r2SCAN+rVV10 predicts that F-adsorbed Ru(0001) (θ = 7.9 F/nm², initially adsorbate-free surface) (lateral cell area of 0.76 nm²) (remark: from a provisional projection) has a pre-modification mean ICOHP of the Ru-Ru back bonds that survive, at surface Ru that becomes bonded to 1 added F of -1.57 eV and a bond-averaged ICOHP for intact back bonds from surface Ru with 1 added F to neighboring Ru, after modification of -1.49 eV.

r2SCAN+rVV10 gives RuAl (110) surface, bare before adsorption, with 12.0 × 10¹⁴ Br atoms/cm² adsorbed (lateral cell area of 1.00 nm²) (remark: a rebuilt layer, which a real surface needn't reach; from a provisional projection; r2SCAN+rVV10's magnetism here may be an artefact) an average Al-Ru back-bond ICOHP before surface modification (bonds that stay intact, surface Al that receives 1 added Br) of -1.89 eV and an ICOHP_avg,after of retained Al–Ru back bonds for surface Al coordinated by 1 added Br of -1.78 eV.